oxygen chemisorbed on a one-atom-thick rhenium overlayer on zinc on the (111) face of palladium at -2 percent strain by r2SCAN (our DFT code) (remark: may be unconverged) => ΔΦ at 1/4 ML 0.00 eV
oxygen on Ag(111) at +3.6% strain by BEEF-vdW (Quantum ESPRESSO) => energy of adsorption of oxygen at 1/4 ML surface coverage -0.321 eV, differential O adsorption energy from 1/4 to 1/2 ML 0.506 eV, ΔΦ at 1/4 ML 1.14 eV, O–surface stretching frequency at 1/4 ML 308 1/cm
Ga-doped a-Zr0.50Si0.50/Si contact (sample 1, dopant on Si site 3 in plane 2, with 4 Si neighbors) by DFT (r2SCAN) => volume increase due to the dopant -0.987 Å³, energy change remaining after removal of the dopant 0.00068 eV, magnitude of the irreversible volume change left after dopant removal 0.14 Å³
Σ3(112) twin boundary in molybdenum with oxygen occupying interstitial position 1 and sulfur replacing the host atoms at the large-volume site and the small-volume site in a 6-fold supercell by PET-MAD (a learned potential) => segregation energy per defect -1.03 eV, GB energy -0.0874 J/m2, grain-boundary free volume 0.550 Å
Se impurity occupying Si site 3 in layer 3 of an amorphous Ti0.50(Si,Ge)0.50 contact to Si0.5Ge0.5 (1 Ge and 3 Si neighbors, wide sample 3) by DFT (r2SCAN) => volume increase due to the dopant 5.55 Å³, energy change remaining after removal of the dopant 0.0014 eV, magnitude of the irreversible volume change left after dopant removal 0.32 Å³
oxygen on a monolayer of Pd on Ag(111) at -3% strain by PET-MAD (a learned potential) => energy of adsorption of oxygen at 1/4 ML surface coverage -2.20 eV, differential O adsorption energy from 1/4 to 1/2 ML -1.48 eV, differential adsorption energy of oxygen on going from 1/2 to 1 monolayer -0.124 eV, O–surface stretching frequency at 1/4 ML 429 1/cm
Rh Σ11(113) grain boundary with N at interstitial site 1 by LDA (VASP, on a learned potential's structure) => segregation energy per defect -0.0472 eV, GB energy 0.505 J/m2
O on Al–Zn–Al(111) under -4.8% strain by PET-MAD (a learned potential) => energy of adsorption of oxygen at 1/4 ML surface coverage -5.28 eV, differential O adsorption energy from 1/4 to 1/2 ML -5.44 eV, differential adsorption energy of oxygen on going from 1/2 to 1 monolayer -5.56 eV, O–surface stretching frequency at 1/4 ML 447 1/cm
O* on Pt_ML/Ir(111) after O2 exposure (1 L, T = 400 K) by PET-MAD (a learned potential) => adsorption energy of the last-adsorbed oxygen atoms -1.02 eV, adsorption energy averaged over all adsorbed O atoms -1.67 eV
As_Ge on the film side of the a-Ti0.62(Si,Ge)0.38/Si0.5Ge0.5 interface (site 7, coordinated by 8 Ti and 1 Si, sample 1) by r2SCAN (our DFT code, unrelaxed) => dopant segregation energy referenced to the bulk -1.29 eV, n-SBH change -0.00606 eV
Si migration along the Si⁰-Si³⁺-O path at the Si(110)/SiO2 interface under -5.0% strain (model C, entry 50, Si-Si bond length 2.36 Å, Si-O-Si bond angle 141°) by PET-MAD (a learned potential) => formation energy (reference: atom in c-Si) 3.91 eV, migration energy 1.12 eV
O on Re(0001) by r2SCAN (our DFT code) => energy of adsorption of oxygen at 1/4 ML surface coverage -3.86 eV, differential O adsorption energy from 1/4 to 1/2 ML -3.83 eV, ΔΦ at 1/4 ML 0.14 eV, O–surface stretching frequency at 1/4 ML 542 1/cm
C-doped Co Σ9(221) grain boundary (interstitial positions 1 and 3 both occupied) by r2SCAN (our DFT code) => segregation energy per defect -0.527 eV, GB energy 0.376 J/m2
the insertion of GaH into H3Ge-Cl by MP2 (PySCF) => binding energy (BE) of the intermediate complex 19.72 kJ mol⁻¹, insertion barrier height 41.58 kJ mol⁻¹, reaction energy E_rxn -159.94 kJ mol⁻¹
(H3C)2(H3SiO)Si-CF3 (CF2 elimination) by CCSD(T) at the basis limit => activation barrier 1.540 eV, ΔE 0.591 eV
S for Si in the film (site 1, with 2 Ti and 4 Si as neighbours) at a contact of amorphous Ti0.50Si0.50 on Si, wide sample 2 by a tunnelling model on HSE06 + SOC => decimal logarithm of the specific contact resistivity in ohm cm² -9.24
C at void site 1 (no neighbors) in the film of an a-Ti0.33Si0.67/Si contact (sample 2) by r2SCAN (VASP, relaxed) => dopant segregation energy referenced to the bulk 0.373 eV, n-SBH change -0.149 eV, volume increase due to the dopant -13.3 Å³
B-doped a-Ti0.33Si0.67/Si contact (sample 1, dopant on Si site 1 in plane 3, with 4 Si neighbors) by a tunnelling model on r2SCAN (VASP, relaxed) => decimal logarithm of the specific contact resistivity in ohm cm² -9.30
the insertion of SnHCl into H3Si-I by ωB97M-V (Psi4, def2-TZVPD) => binding energy (BE) of the intermediate complex 40.36 kJ mol⁻¹, reaction energy E_rxn -80.76 kJ mol⁻¹
HF attack at the H2Si site of the hydrogen-terminated Si4O4 ring by OrbMol (a learned potential, on PBE0 structures) => activation barrier 0.703 eV, ΔE -0.405 eV
insertion of Ga(CH3) into the H3Si–SiH3 bond by MP2 (Psi4) => insertion barrier height 90.39 kJ mol⁻¹, reaction energy E_rxn -85.62 kJ mol⁻¹, S–T gap of the attacking species 218.31 kJ mol⁻¹
Σ5(310) grain boundary of Mo doped interstitially with C at site 1 by r2SCAN (CP2K, on a learned potential's structure) => area-specific resistance (ASR) 1.691 fΩ m²
phosphorus atom moving along the Si³⁺–O–Si³⁺ unit (site 6, bond angle 137°) at the boundary between (001) silicon and SiO2 in model B by PET-MAD (a learned potential) => formation energy (reference: atom in c-Si) 4.55 eV, E_final − E_initial for the jump -0.127 eV
Ga diffusion via the O-Al-O path around site 3 in SiO2/Si(110) interface model C (Al on a Si⁴⁺ site, Si-O-Si bond angles of 123° and 161°) by PET-MAD (a learned potential) => E_final − E_initial for the jump -0.216 eV, migration energy 0.0139 eV